Formula  Space group  System  Method  Remark  Result
gallium nitride  -  complex formed by a Ga vacancy and a substitutional Mn impurity at the Ga site, charge -3, spin 2, about Cs symmetry, nucleus: Ga with 4 N at 1.85 to 1.99 Å, 3.11 Å from the atom with the most spin, mean of 2 alike  PBEsol on HSE06 geometries  may be spin-contaminated  ⁶⁹Ga quadrupole coupling constant -31.2 MHz; site spin magnetisation (Voronoi-cell integration) 0.011 electrons
clean, symmetrically dimerized (2×1) diamond(100) surface  -  C atom (bonded to H and 2 C, and to C of the surface; one of 3 alike) of intact adsorbed pyridine, areal coverage of 0.99 per square nanometer  r²SCAN ΔSCF on r²SCAN+rVV10 geometries  -  C 1s binding energy (referenced to the vacuum level of the adsorbate-free surface, calibrated to one measured line) 290.55 eV; C 1s chemical shift referenced to the substrate's own C 1s line -0.40 eV; C 1s BE shift from the substrate line (initial-state part only) -0.87 eV; final-state relaxation term in BE(C 1s) − BE(substrate C 1s) 0.47 eV
monoclinic HfO2  P21/c  Nb on Hf's site next to Sn on Hf's site, charge -2, spin 1/2, about C1 symmetry, nucleus: Hf with 7 O at 2.05 to 2.23 Å, 3.39 Å from the atom with the most spin  PBEsol on HSE06 geometries  -  site spin magnetisation (Voronoi-cell integration) 0.009 electrons
bare TiN(100)  -  ordered monolayer of the phosphonic acid C7H9O3P (R-PO(OH)2 → RPO3H* + ½ H2, R = benzyl), 3.2 molecules per nm², 2 per cell  r²SCAN+rVV10 on rev-vdW-DF2 geometries  not checked against measurements  energy of reaction per attached molecule starting from the unfunctionalised substrate and the gas (negative if downhill) -3.71 eV; work function Φ of the uncoated substrate 2.79 eV
adsorbate-free Ru(0001)  -  band of the C-O stretch of CO bonded to Ni (one mode per cell) at the reacting site after the step Ni(CO)4 → Ni(CO)3* + CO*, simulation cell of 1.0 nm²  rev-vdW-DF2  not checked against measurements; the product may have lower forms  per-cell infrared absorption intensity for light polarized normal to the surface 350 km/mol
reaction Ni(EtCp)2(g) + Al(CH3)3(g) → NiAl(s) + 2 cyclo[C(CHCH3)CHCHCHCH](g) + 3/2 C2H4(g) + 5/2 H2(g)  -  -  ωB97M-V with measured sublimation enthalpies and rev-vdW-DF2's formation energy of the solid  this method missed its lab check  298 K reaction enthalpy 1.86 eV
hafnium silicate  I4$_1$/amd  substitutional Fe impurity at the Hf site, charge +1, spin 7/2, about C1 symmetry, nucleus: Hf with 8 O at 2.06 to 2.30 Å, 3.84 Å from the atom with the most spin  HSE06  hardly checked against measurements for such a metal; the isotropic part lacks core polarization  isotropic hyperfine coupling constant of ¹⁷⁷Hf -2.50 MHz; ¹⁷⁷Hf dipolar HFC A$_{dip}$ (A∥ = A$_{iso}$ + 2A_dip) -0.12 MHz
Si on C's site near the interface of SiO2 on the polar faces of 4H-SiC (model 3)  -  3.0 Å into the 4H-SiC from interface 2, the C face, (000-1), of 4H-SiC against SiO2, at a site bonded to 4 Si  HSE06  one site in one model; this method missed its lab check  isotropic hyperfine coupling constant A$_{iso}$ of the 29Si nucleus with the most spin density, charge state +2 -17.8 MHz
zirconium silicate  I4$_1$/amd  complex formed by a substitutional N impurity at the O site and a substitutional La impurity at the Zr site, charge 0, spin 1, about Cs symmetry, nucleus: Zr with 7 O at 2.05 to 2.30 Å and 1 N at 2.29 Å, 2.29 Å from the atom with the most spin  PBEsol on HSE06 geometries  the ground state is unsure; the isotropic part is numerically unsure by about 3 MHz; the isotropic part lacks core polarization  isotropic ⁹¹Zr HFCC 8.40 MHz
amorphous Al$_2$O$_3$ with a surface OH density of 7.2 nm⁻²  -  C atom (in a molecule with no bond to the surface; bonded to 2 H, N and C; one of 2 alike) of intact adsorbed SiMe3(NEt2), areal coverage of 0.90 per square nanometer  PBEsol ΔSCF on r²SCAN+rVV10 geometries  its lab check passed, but had no case like this; one small patch, and a learned potential made the glass; the surface is metastable, as it has a lower form  C 1s binding energy (referenced to the vacuum level of the adsorbate-free surface, calibrated to one measured line) 290.68 eV
cobalt aluminide  Pm$\bar{3}$m  stretched along [110], otherwise unconstrained  PBEsol  not checked against measurements; in r2SCAN an instability sets in before the peak  ε$_{eng}$ at peak tensile stress 25 %
aluminum nitride  -  substitutional P impurity at the Al site, overall spin moment 0 μB when the defect charge is +2, 1 μB when it is +1  HSE06  one charge is never the lowest (negative U); such energies were too low in their lab check  vertical excitation energy from the defect level to the CBM, initial charge state +1 2.78 eV; vertical emission energy for radiative hole capture at charge state +1 2.81 eV
uncoated beta-Ga$_2$O$_3$(010)  -  ordered monolayer of the phosphonic acid C4H11O3P (R-PO(OH)2 → RPO3H* + H*, R = butyl, H* on a surface anion), Γ = 2.91 molecules nm⁻², 2/cell  r²SCAN+rVV10 on rev-vdW-DF2 geometries  this kind of calculation missed its lab check; such changes were mostly too negative; protons moved, so the layer isn't quite the equation's product; includes a rearrangement of the surface  work function shift relative to the uncoated surface, from the vacuum potential step in the absence of band bending -0.89 eV
2×1-reconstructed Ge(100) slab with both atoms of every dimer singly H-terminated  -  F atom (in ClFH; bonded to Cl) of reacted ClF3 (split into ClF (on H) and 2 × F (on Ge)), areal coverage of 0.78 per square nanometer  r²SCAN ΔSCF on r²SCAN+rVV10 geometries  not checked against measurements; other products may be lower  initial-state contribution to the F 1s core-level shift relative to F bonded to Cl in gaseous ClF$_3$, a mean over 3 such atoms -3.05 eV
adsorbed CH$_3$CCHC on Ir(100)  -  -  rev-vdW-DF2  -  net Bader charge of the adsorbate -0.39 e; ΔΦ$_{ads}$ at an area of 1.19 nm² per adsorbate -0.64 eV; highest adsorbate normal-mode frequency (harmonic approximation) 3022 cm⁻¹
N(CH$_3$)$_2$ elimination from surface-bound Al(N(CH$_3$)$_2$)3F, giving adsorbed Al(N(CH$_3$)$_2$)2F and adsorbed N(CH$_3$)$_2$, on Al-terminated D023 ZrAl$_3$(110)  -  -  r²SCAN+rVV10//rev-vdW-DF2  the same calculation in rev-vdW-DF2 missed its lab check  barrier height from the adsorbed reactant to the transition state 0.39 eV
aqueous species Au(C$_3$H$_4$N$_2$)$_2$(H$_2$O)$_2$³⁺  -  square planar, singlet, ligand bound by 2 ring N, protonated at ring N ×2; ligand, in any protonation state: imidazole  ωB97M-V/SMD//B3LYP-D4 with 12 explicit outer waters  -  net IAO charge on the outer-sphere waters 0.71 e
dried amorphous SiO$_2$ substrate with exposed, strained silicon sites and 1.4 × 10¹⁴ free OH groups per cm²  -  C atom (bonded to H, 2 C and Hf; one of 8 alike) of intact adsorbed Hf(MeCp)2Me(OMe), areal coverage of 0.69 per square nanometer  r²SCAN ΔSCF on r²SCAN+rVV10 geometries  not checked against measurements; one small patch, and a learned potential made the glass; the surface is metastable, as it has a lower form  core-level C 1s binding-energy shift (relative to C bonded to H, 2 C and Hf in gaseous Hf(MeCp)2Me(OMe), a mean over 8 such atoms) -0.08 eV; initial-state part of the C 1s shift (relative to C bonded to H, 2 C and Hf in gaseous Hf(MeCp)2Me(OMe), a mean over 8 such atoms) 0.62 eV; final-state (screening) part of the C 1s shift (relative to C bonded to H, 2 C and Hf in gaseous Hf(MeCp)2Me(OMe), a mean over 8 such atoms) -0.70 eV
baddeleyite (zirconia)  -  substitutional Mn impurity at the Zr site, charge +1, spin 2, about C1 symmetry, nucleus: Mn with 6 O at 1.83 to 2.05 Å, part of the defect and with the most spin  PBEsol on HSE06 geometries  -  site spin magnetisation (Voronoi-cell integration) 2.740 electrons
bixbyite In2O3  Ia-3  interstitial Ni, charge +4  HSE06 (partly with r²SCAN force constants) + T-matrix  not checked against measurements; the defect's scattering is probably a little low; a charged defect's resonance can depend on the cell's size  lowest resonance frequency in phonon scattering from the phase shifts, including broad resonances 2.2 THz
bare SrO-terminated tetragonal SrTiO$_3$(001) after adsorption of 9.9 HCl per nm²  -  removal of one surface atom as SrCl2(g), cell area 1.21 nm²  rev-vdW-DF2//r²SCAN+rVV10  not checked against measurements; a rebuilt layer, which a real surface needn't reach; an upper bound  removal energy at the easiest site found, with any ligands taken from the surface 3.28 eV
reaction Rh(acac)(cod)* + O* → Rh(CH3C(O)CHC(CH2)O)(cod)* + OH* on Rh(211)  -  acac: acetylacetonate, cod: 1,5-cyclooctadiene  rev-vdW-DF2  this method missed its lab check; the barrier may be too low, as DFT didn't follow the whole path; the barrier may be far too high, as the path may not begin at the reactant's lowest pose  ΔE‡ from the separately adsorbed reactants 1.10 eV
amorphous In-Ga-Zn oxide (In:Ga:Zn = 1:3:6)  -  O atom (of a hydroxyl; neighbours Zn at 2.01 Å (which has 4 O), In at 2.24 Å (4 O); H at 0.980 Å; 0.98 Å from the defect) at interstitial H (charge -1; as a hydroxyl; nearest metals Zn at 2.5 Å, Zn at 2.6 Å, In at 2.7 Å, In at 2.8 Å and In at 3.1 Å)  LAK on r²SCAN geometries  such values missed their lab check; a learned potential made the glass; metals trap two of the electrons, and in HSE06 such forms are almost never as stable as charge +1  ¹⁷O QCC (C_Q) -5.22 MHz; electric-field-gradient (EFG) asymmetry η 0.79
TaN  Fm-3m  free-standing 3.08 nm thick (100) film, 14 atomic layers  r2SCAN  not checked against measurements; partly reconstructed from the ideal cut  formation energy per atom relative to the parent bulk crystal at 0 K -0.026 eV per atom; effective surface energy γ$_{eff}$ at 0 K (excess energy per nominal area) -0.61 J m-2